First-principles data

At the r²SCAN level, monoclinic Sr4SnPbO8 (C2/m, #12) shows a lowest optical phonon at the zone centre (negative if imaginary) of -54.19 cm⁻¹, a mean electronic relative permittivity of 3.934 and a long-wavelength refractive index (mean over directions) of 1.983.
At the r²SCAN level, tetragonal Pb2Fe2OS2F2 (I4/mmm, #139) (pressure: 4 GPa) shows a change in volume of -4.271 %.
According to HSE06, NaKSeS (P3m1) has a volume of 29.3 Å³/atom.
At the PET-OMAD-S (machine-learned potential) level, Ga5In3N8 (P3m1) shows a formation energy of -0.32 eV/atom.
According to LDA, monoclinic AsN (C2/m, #12) has a volume of 21.0 Å³/atom.
According to RS-DDH, Rb3Ag2AuCl6 (C2/m) has a theoretical smallest direct gap of 7.225 eV.
At the PET-OMat-S (machine-learned potential) level, cubic LiAlC (F-43m, #216) shows a shear modulus (Hill average) of 121.8 GPa, a Young's modulus (Hill average) of 274.7 GPa, an elastic constant C11 of 338.4 GPa, an elastic constant C12 of 15.43 GPa, an elastic constant C44 of 100.7 GPa and a Poisson's ratio (Hill average) of 0.128.
At the HSE06 level, MoAlC (P4/nmm) shows a theoretical band gap of 0.00 eV.
According to HSE06, rhombohedral Mg3Nb2O8 (R-3m, #166) (same cell size and shape as Mg3V2O8) has a theoretical smallest direct gap of 5.983 eV.
According to r²SCAN, Be2STe (I-42d) has a hole mass (harmonic mean over directions) of 0.551 m_e.
According to r²SCAN, Cd4Se3S (Amm2) has a highest zone-centre vibration of the computed cell of 267.2 cm⁻¹ and an energy of mixing from CdS and CdSe in the P42/mnm structure of 4.281 meV/atom.
At the HSE03 level, monoclinic ScTaO4 (C2/c, #15) (same cell size and shape as YTaO4) shows a theoretical smallest direct gap of 5.101 eV.
At the GLLB-SC level, tetragonal Sr2SSe (P4/mmm, #123) (biaxially strained by -0.75% in the (110) plane) shows a theoretical band gap of 4.61 eV.
At the HSE06 level, cubic ScCu4Au (F-43m, #216) shows a lowest optical phonon at the zone centre (negative if imaginary) of 89.04 cm⁻¹.
According to r²SCAN, orthorhombic BaN6 (Fddd, #70) (same cell size and shape as CaN6) has a lowest optical phonon at the zone centre (negative if imaginary) of -138.9 cm⁻¹, a mean electronic relative permittivity of 3.512 and a long-wavelength refractive index (mean over directions) of 1.874.
At the PET-OMAD-S (machine-learned potential) level, rhombohedral Ba2IrCu (R3m, #160) (pressure: 2 GPa) shows a volume of 31.2 Å³/atom.
At the TM level, Nb3Al (P4/mmm) shows a volume of 17.3 Å³/atom.
At the HSE06 level, rhombohedral MgSc2O (R3m, #160) shows a volume of 17.3 Å³/atom.
At the PBEsol level, Ba2AgSb (R3m) shows a hole mass (harmonic mean over directions) of 0.742 m_e, a shear modulus (Hill average) of 8.86 GPa, a Young's modulus (Hill average) of 23.08 GPa, an elastic constant C11 of 32.41 GPa and an elastic constant C12 of 16.28 GPa.
At the r²SCAN level, hexagonal SrPt3Tl2 (P6/mmm, #191) shows a formation energy of -0.42 eV/atom.
According to PET-OMat-S (machine-learned potential), L12 MnPt3 (biaxially strained by +1.6% in the (110) plane) has an energy relative to the unstrained cell of 7.569 meV/atom and a mean in-plane stress, positive in tension of 5.070 GPa.
According to GFN1-xTB (tight binding), 3R-WSe2 (R3m) (remark: doubtful: it relaxed to a cell whose proportions differ from the given one's by over 8%) has an energy relative to the trigonal prismatic (2H) structure of -0.670 meV/atom.
According to PBEsol, monoclinic SnSi2Ge2 (Cm, #8) (pressure: 1.5 GPa) (remark: without LO-TO splitting) has a highest zone-center phonon frequency of 405 cm-1.
According to PET-MAD-S 1.6 (machine-learned potential), rhombohedral Cs3Ga3Sb2AsH3 (R3, #146) has a formation energy of -0.45 eV/atom.
According to SG4, tetragonal AgAlCl4 (I-4, #82) has a static dielectric constant of 4.7.
According to PET-OMAD-S (machine-learned potential), tetragonal TaSiGe (P4/nmm, #129) has an elastic constant C44 of 102.3 GPa, a Poisson's ratio (Hill average) of 0.260, a longitudinal speed of sound in a polycrystal of 5.341 km/s, a transverse speed of sound in a polycrystal of 3.042 km/s and an elastic Debye temperature of 400.8 K.
According to MACE-MPA-0 (machine-learned potential), orthorhombic BeZnSe2 (Pmc2_1, #26) has a lowest optical phonon at the zone centre (negative if imaginary) of 62.66 cm⁻¹.
At the SCAN+rVV10 level, AlGa3C2O2 (Fmm2) shows a mean electron effective mass of 0.23 m_e.
At the SCAN+rVV10 level, NaBiSn2O6 (Imm2) shows a theoretical smallest direct gap of 3.477 eV.
At the PBEsol level, orthorhombic CaGa2S2Se2 (Cccm, #66) (same cell size and shape as SrGa2S2Se2) (remark: without LO-TO splitting) shows a highest zone-center phonon frequency of 359 cm-1.
According to LDA, monoclinic Hf3S2Se2Te2 (C2/m, #12) (remark: doubtful: it includes the strain energy of another functional's geometry) has a formation energy of -1.25 eV/atom.
At the PBEsol level, hexagonal Ti3IrPdIn3 (P-6, #174) shows a lowest optical phonon at the zone centre (negative if imaginary) of 76.71 cm⁻¹, a resistivity from phonons at 300 K (in the basal plane) of 173.0 μΩ cm, a resistivity from phonons at 300 K (along c) of 81.74 μΩ cm, an electron-phonon coupling constant λ of 0.652 and an electrons' mean free path at 300 K of 2.166 nm.